DFT results

With DFT-r2SCAN, we obtain for Sr7Pb2Ta2N6 (space group C2) a magnetic moment per atom of 0.00 μB per atom.
Calculations on Ba16Cu7ThHfTe7O48 (space group P4/mmm) with r2SCAN+U yield a magnetic moment per atom of 0.00 μB per atom.
Calculations on scheelite-type YVO4 (space group I41/a) with DFT-HSE06 yield a magnetic moment per atom of 0.00 μB per atom.
With DFT-r2SCAN, we obtain for Zr3Nb2Ga3C (space group P63/mcm) a magnetic moment per atom of 0.00 μB per atom.
Calculations on Fe16Co32Si15 (space group Im-3m) with DFT-r2SCAN yield a magnetic moment per atom of 1.46 μB per atom.
Calculations on Tc3Co (space group Pmm2) with DFT-r2SCAN yield a magnetic moment per atom of 0.01 μB per atom.
With r2SCAN+U, we obtain for BaFeO2 (space group P42/mmc) a magnetic moment per atom of 0.00 μB per atom.
Calculations on Zr4C3 (space group C2/m) with DFT-r2SCAN yield a magnetic moment per atom of 0.00 μB per atom.
Calculations on MgGeSb2 (space group I-42d) with HSEsol yield a magnetic moment per atom of 0.00 μB per atom.
With DFT-r2SCAN, we obtain for MgTa2B6 (space group P6/mmm) a magnetic moment per atom of 0.00 μB per atom.
Calculations on Ti3Cu2Ga (space group Fd-3m) with DFT-r2SCAN yield a magnetic moment per atom of 0.49 μB per atom.
Calculations on NbCo4In (space group F-43m) with DFT-r2SCAN yield a magnetic moment per atom of 1.01 μB per atom.